Calculated properties

When an O vacancy with added H near the interface of orthorhombic Hf0.5Zr0.5O2(100) on amorphous SiO2 (3.0 Å into the orthorhombic Hf0.5Zr0.5O2 from interface 1) is calculated with r2SCAN (remark: one site in one model; the same calculation in HSE06 missed its lab check), the defect charge transition energy (+1/0) above the valence band edge of orthorhombic Hf₀.₅Zr₀.₅O₂ is 4.13 eV.